## 3C-SiC [F-43m], Ag on Si's site, net spin 2 μB at charge -1 and 1 μB at charge -2
DD-r2SCAN results
remark: the spin is unsure; such barriers missed their lab check, and real ones can be far lower
Eb (Marcus), electron capture, q = -1: 0.01 eV

## diamond cubic Si, complex formed by a substitutional C dopant and N in an interstitial position (C(Si)–N(i)), net spin 0 μB at charge +1 and 1 μB at charge 0
HISS results
remark: other motions may carry the capture; the carrier changes its orbital on the way; such barriers missed their lab check, and real ones can be far lower
Eb (Marcus), electron capture, q = +1: 0.32 eV

## α-quartz SiO2 [#154], complex formed by C incorporated on the O sublattice and K in an interstitial position (C(O)–K(i)), net spin 2 μB at charge +1 and 1 μB at charge 0, in a metastable form at charge +1
r²SCAN results
remark: one vibration describes it poorly; from an extrapolated curve; such barriers missed their lab check, and real ones can be far lower
Eb (Marcus), electron capture, q = +1: 2.47 eV
classical h⁺ capture barrier (CCD curve crossing, q_initial = 0): 0.07 eV
Marcus-theory energy barrier to hole capture, initial charge 0: 0.01 eV

## beta-Ga2O3 [C2/m], S on O's site, on the O site with 3 Ga neighbours at a mean 1.91 Å, net spin 1 μB at charge +1 and 0 μB at charge 0
r²SCAN results
remark: one charge is never the lowest (negative U); from an extrapolated curve; such barriers missed their lab check, and real ones can be far lower
Eb (Marcus), electron capture, q = +1: 1.18 eV

## ZrHfO4 [#7], Si incorporated on the Hf sublattice (Si(Hf)), net spin 0 μB at charge 0 and 1 μB at charge -1, in a metastable form at charge 0
DD-r2SCAN results
remark: other motions may carry the capture; the host also self-traps holes; from an extrapolated curve; such barriers missed their lab check, and real ones can be far lower
Marcus-theory energy barrier to hole capture, initial charge -1: 1.17 eV